According to hybrid DFT (HSE06), the (110) surface of Hf3Mn2Pd (space group P4/mmm) (9.0 Å film) (remark: doubtful: the cells may differ in a second way, such as a distortion that only some of them made, so their differences needn't come from the stated change) has a net magnetic moment of 0.94 μB/atom.
At the DFT (PBEsol) level, V substituting for Ti (14-fold site) in Ti10Sn7 (space group P-31m) (1 in 20) shows a substitution energy of 0.72 eV.
At the DFT (r2SCAN) level, a neutral Cd vacancy (site 2 of 5) in Cd5ZnS3Se3 (space group P3m1) (36-atom cell, from the pure elements) shows a formation energy of 3.74 eV.
At the PET-MAD-S 1.6 (machine-learned potential) level, LiCuAlGaSe4 (space group I-4) shows a transverse speed of sound in a polycrystal of 2.322 km/s and an elastic Debye temperature of 274.3 K.